First-principles data

Compound & Space group & Case & Theory & Remark & Result \\
\hline
reactant complex of the gas-phase ligand exchange Mo((CH3)3CN)2Cl2 + Al(CH3)3 → Mo((CH3)3CN)2(CH3)Cl + Al(CH3)2Cl & - & spin singlet & r2SCAN-D4//ωB97X-D3(BJ) & not checked against measurements & enthalpy minus the summed enthalpies of the isolated reactants, all at 298 K -81.7 kJ/mol \\
Rh(111)/Pca2_1-Hf$_{0.5}$Zr$_{0.5}$O$_{2}$(111)/Rh(111) junction in short circuit & - & 6 cation planes thick, ordered alloy, fcc Rh strained to fit the film, abrupt single-domain model, polarization counted from cubic fluorite, with 1 O added for each outermost cation at its top interface, polarized away from the top interface & TASK on r2SCAN+rVV10 geometries & not checked against measurements & Δ(E$_{CBM}$ − E$_{F}$) at the top interface relative to the stoichiometric termination 0.90 eV \\
MoF$_{6}$ adsorbed on Si$_{0.5}$Ge$_{0.5}$(100) with OH on the Si and H on the Ge of each dimer, on alternate sides of the row & - & associative (non-dissociative) adsorption at 0.82 nm⁻² & r2SCAN+rVV10 & the gap nearly closes, so it's sensitive to the cell and method; one random arrangement of the alloy; at best metastable, as a reacted form is lower in r2SCAN+rVV10 & length of the shortest O-H···F H-bond, measured from the surface H atom to the acceptor 1.75 Å; largest change in Mo–F bond distance upon adsorption 0.101 Å \\
Mg diffusion along the Σ5 (310)[001] symmetric tilt grain boundary in fcc Rh & - & - & r²SCAN & this method missed its lab check; may depend on the cell's width & migration energy of the Mg interstitial or interstitialcy along [001] 0.86 eV \\
an extra Ti atom in amorphous Al2O3 & - & charge 0, mean over cells' lowest sites & r²SCAN & this method missed its lab check; a learned potential made the glass; charge or spin leaves the guest in some cells & nearest-neighbor distance of Ti 2.03 Å \\
hexagonal lanthanum oxide & No. 164 & zirconium substituting for lanthanum (Zr$_{La}$), charge 0, spin 1/2, about Cs symmetry, nucleus: La with 7 O at 2.32 to 2.79 Å, 3.72 Å from the atom with the most spin & HSE & hardly checked against measurements for such a metal; this charge is never the stable one; the isotropic part lacks core polarization & ¹³⁹La A-tensor principal component (smallest in magnitude) 46.1 MHz; ¹³⁹La A-tensor principal component (intermediate in magnitude) 48.4 MHz; lanthanum-139 principal hyperfine constant A$_{zz}$ (largest in magnitude) 49.3 MHz \\
superlattice of alternating (001) layers of perovskite BaTiO$_{3}$ and BaSnO$_{3}$ & - & alternating 3 and 1 cation planes, zero stress & DFT-LDA & not checked against measurements & E$_{form}$ from 0.75 perovskite-type BaTiO$_{3}$ and 0.25 perovskite-type BaSnO$_{3}$ 14.8 meV per formula unit \\
one argon atom introduced into the amorphous Ru$_{50}$Ta$_{50}$ structure & - & in one cell, at the highest saddle of the easiest endless path, with nearby atoms Ta 2.51, Ta 2.60, Ru 2.66, Ta 2.80, Ru 2.93, Ta 3.19 Å away, without zero-point energy & RPBE on rescaled r2SCAN geometries & not checked against measurements; a site's energy may be too low, if the glass itself settled; a most stable site has a host atom moved to another place, and a lower one may have been missed; for H in metallic glasses such barriers are mostly above the measured ones; a learned potential made the glass & diffusion barrier 2.74 eV \\
rutile tin dioxide & No. 136 & hydrogen–indium complex (H$_{i}$–In$_{Sn}$), charge +1, spin 1/2, about C1 symmetry, nucleus: O with 2 Sn at 2.17 to 2.18 Å and 1 In at 2.30 Å, with the most spin & DD-PBE0 on HSE06 geometries & - & a$_{iso}$(¹⁷O) -51.6 MHz; ¹⁷O dipolar hyperfine coupling T (A∥ = a$_{iso}$ + 2T) -131 MHz; ¹⁷O nuclear quadrupole coupling e²Qq/h -13.6 MHz; net unpaired spin inside the atomic Voronoi polyhedron 0.899 electrons \\
gas-phase protolysis transition state [WBr5···(CH3)2NNH2]‡ leading to W(CH3N(CH3)NH)Br4 + HBr & - & reaction path with spin multiplicity 2 & ωB97X-D3(BJ) & - & abs(ν$_{imag}$) 904 cm⁻¹; net charge of the first reactant fragment from Hirshfeld population analysis -0.31 e; net spin population on the first reactant fragment 0.97 \\
gaseous InI3 & - & name: indium triiodide & G0W0@ωB97X-D3(BJ)//ωB97X-D3(BJ) & - & ionization energy of occupied level 1, counted from the highest, degenerate levels grouped 9.9 eV \\
CH$_{2}$CCH$_{2}$O* → CH$_{2}$CCH$_{2}$* + O* on Co(0001) & - & - & optB88-vdW//rev-vdW-DF2 & the same calculation in rev-vdW-DF2 missed its lab check & reaction barrier measured from the adsorbed reactant 0.44 eV \\
As on Ga's site with added H near the interface of Al2O3 on As-terminated In0.5Ga0.5As(001) & - & 2.3 Å below the upper Al$_{2}$O$_{3}$/As-terminated In$_{0.5}$Ga$_{0.5}$As(001) interface (interface 1), in the In$_{0.5}$Ga$_{0.5}$As & HSE & one site in one model & total spin moment in charge state +1 0.00 μB \\
a-InGaZnO (In:Ga:Zn = 1:2:1) & - & O atom (bonded to 3 In and 1 Zn; 3.23 Å from the defect) at interstitial H (charge +1; as a hydroxyl; nearest metals Ga at 2.5 Å, In at 2.7 Å, In at 3.0 Å, Zn at 3.0 Å and Ga at 3.1 Å) & HSE06 on r2SCAN geometries & such values missed their lab check; a learned potential made the glass; the sign means little, as η is near 1 & nuclear quadrupole coupling constant C_Q of ¹⁷O 1.80 MHz \\
reaction Pt(CH3)3(Cp)* → Pt(CH3)2(Cp)* + CH3* on Si-terminated PtSi(011) (axes b < a < c) precovered with 17.7 Pt per nm² & - & supercell area of 1.58 nm² & harmonic transition-state theory on r2SCAN+rVV10//rev-vdW-DF2 & the same calculation in rev-vdW-DF2 missed its lab check on clean surfaces' barriers; an adsorbed state may be short-lived; the barrier may be far too high, as the path may not begin at the reactant's lowest pose; may be too fast, as any rise to the separated fragments isn't counted & log10 k$_{fwd}$ (s⁻¹) at 200 °C 4.2; log10 k$_{fwd}$ (s⁻¹) at 300 °C 5.9; log10 k$_{fwd}$ (s⁻¹) at 400 °C 7.1 \\
Ge(111), with one H on each top Ge atom & - & etch step (*Ge)GeCl3 + Cl2(g) → *GeCl + GeCl4(g) (Cl2 breaking the last Ge-Ge back bond; once the site has reacted with 2 HCl), 1.25 nm² cell & HSE06-D3(BJ)//r2SCAN+rVV10 & not checked against measurements; may include the relief of strain in an etched pit & reaction energy ΔE$_{r}$ (free reactants → free products) -2.20 eV \\